At the PBE+D3(BJ) level, Sn₂S₃Se [P3m1] (-3.6% biaxial strain in the (0001) plane, other dimensions held) shows an energy relative to the unstrained structure of 31.57 meV per atom and an average in-plane normal stress (+ tensile, − compressive) of -6.439 GPa.

According to PW91, Mn₆AuGaC₂ [P4/mmm] (+0.5% biaxial strain in the (100) plane) (remark: doubtful: it includes the strain energy of another functional's geometry) has an energy relative to the unstrained structure of 0.039 meV per atom.

At the WC level, BeGa2O4 [P21/m] (+3.6% biaxial strain in the (001) plane) shows an energy relative to the unstrained structure of 17.77 meV per atom and an average in-plane normal stress (+ tensile, − compressive) of 6.676 GPa.

At the r²SCAN level, Si₃GeC₂ [Cc] (+1.2% biaxial strain in the (001) plane) shows an energy relative to the unstrained structure of 4.796 meV per atom and an average in-plane normal stress (+ tensile, − compressive) of 4.793 GPa.

According to GFN1-xTB (tight binding), zincblende SiGe (+2.25% shear strain between [110] and [001]) has an energy relative to the unstrained structure of 1.837 meV per atom and a shear stress σs of 1.092 GPa.

At the PET-MAD-S 1.6 (machine-learned potential) level, GeSiO4 [C2] (-1% biaxial strain in the (001) plane) shows an energy relative to the unstrained structure of 0.723 meV per atom and an average in-plane normal stress (+ tensile, − compressive) of -0.738 GPa.

At the LDA level, GeSi₂N₄ [Pm] (-1.2% biaxial strain in the (100) plane) shows an energy relative to the unstrained structure of 4.393 meV per atom and an average in-plane normal stress (+ tensile, − compressive) of -5.277 GPa.

At the PET-MAD-S 1.6 (machine-learned potential) level, Ruddlesden-Popper Ba₃Zr₂S₇ [I4/mmm] (-2.4% biaxial strain in the (001) plane, other dimensions held) shows an energy relative to the unstrained structure of 16.12 meV per atom and an average in-plane normal stress (+ tensile, − compressive) of -4.267 GPa.

At the PET-OMAD-S (machine-learned potential) level, CaGaGeH [P3m1] (+1% biaxial strain in the (0001) plane) shows an energy relative to the unstrained structure of 1.580 meV per atom and an average in-plane normal stress (+ tensile, − compressive) of 1.463 GPa.

According to PET-OMAD-S (machine-learned potential), sodium orthothiostannate [P4̄2₁c] (-2% uniaxial strain along [110]) has an energy relative to the unstrained structure of 1.042 meV per atom and a uniaxial normal stress (compression negative) of -0.702 GPa.

At the SevenNet-l3i5 (machine-learned potential) level, Ti₄Si₃Ge [P2/m] (+1.6% uniaxial strain along [001], other dimensions held) (remark: doubtful) shows an energy relative to the unstrained structure of 2.425 meV per atom and a uniaxial normal stress (compression negative) of 3.244 GPa.

According to PET-OMat-S (machine-learned potential), AuAg3 [Pmmn] (+2.4% uniaxial strain along [010]) has an energy relative to the unstrained structure of 2.968 meV per atom and a uniaxial normal stress (compression negative) of 2.230 GPa.

At the PBEsol level, Si2CGe [Pmn21] (+1.5% biaxial strain in the (001) plane, other dimensions held) (remark: doubtful) shows an energy relative to the unstrained structure of 6.146 meV per atom.

According to MACE-MPA-0 (machine-learned potential), Cs₂Na₂Sb₂O₅ [Cm] (+1% biaxial strain in the (010) plane) has an energy relative to the unstrained structure of 0.516 meV per atom and an average in-plane normal stress (+ tensile, − compressive) of 0.317 GPa.

At the r²SCAN level, Ruddlesden-Popper distrontium titanate [I4/mmm] (+0.75% biaxial strain in the (100) plane) shows an energy relative to the unstrained structure of 1.389 meV per atom and an average in-plane normal stress (+ tensile, − compressive) of 2.144 GPa.

At the PET-OMAD-S (machine-learned potential) level, SbNb2AsO10 [Pm] (+3.6% biaxial strain in the (001) plane, other dimensions held) shows an energy relative to the unstrained structure of 33.75 meV per atom and an average in-plane normal stress (+ tensile, − compressive) of 10.80 GPa.

At the rev-vdW-DF2 level, alpha-stannous sulfide [Pnma] (-3% biaxial strain in the (100) plane) shows an energy relative to the unstrained structure of 13.64 meV per atom and an average in-plane normal stress (+ tensile, − compressive) of -3.084 GPa.

At the GFN1-xTB (tight binding) level, Ga6InAlN8 [P-42m] (-1% biaxial strain in the (001) plane) shows an energy relative to the unstrained structure of 1.146 meV per atom and an average in-plane normal stress (+ tensile, − compressive) of -1.411 GPa.

At the rev-vdW-DF2 level, Cd₂PI [P3m1] (-2.4% biaxial strain in the (0001) plane, other dimensions held) shows an energy relative to the unstrained structure of 12.68 meV per atom and an average in-plane normal stress (+ tensile, − compressive) of -2.609 GPa.

At the PBE level, LaScSi₂O₇ [C2] (-3% biaxial strain in the (001) plane) shows an energy relative to the unstrained structure of 15.44 meV per atom and an average in-plane normal stress (+ tensile, − compressive) of -6.176 GPa.

At the SevenNet-0+D3(BJ) (machine-learned potential) level, CuPt-ordered InGaAs₂ [R3m] (+1.5% uniaxial strain along [0001], other dimensions held) shows an energy relative to the unstrained structure of 1.671 meV per atom and a uniaxial normal stress (compression negative) of 1.389 GPa.

At the PET-OMAD-S (machine-learned potential) level, RuNi [P4/mmm] (+1.5% shear strain between [001] and [100]) shows an energy relative to the unstrained structure of 1.480 meV per atom and a shear stress σs of 2.646 GPa.

At the r²SCAN level, willemite-II trisilicon tetranitride [I4̄3d] (-2% uniaxial strain along [111]) shows an energy relative to the unstrained structure of 6.634 meV per atom and a uniaxial normal stress (compression negative) of -11.21 GPa.

According to rigid-ion Morse (force field), MgZnGe₂O₆ [R3] (+2% biaxial strain in the (0001) plane) has an energy relative to the unstrained structure of 11.32 meV per atom and an average in-plane normal stress (+ tensile, − compressive) of 8.989 GPa.